Calculated properties

Formula & Space group & Case & Theory & Ru isomer shift δ (vs. Ru metal) [mm/s] & Mössbauer quadrupole coupling of ruthenium [mm/s] & EFG tensor eigenvalue Vzz for Ru [×10²¹ V/m²] & EFG asymmetry parameter η at the Ru site \\
\hline
AcNiRuO6 & P312 & ruthenium-99 Mössbauer spectra & r2SCAN & 0.09 & 0.33 & 4.32 & 0.00 \\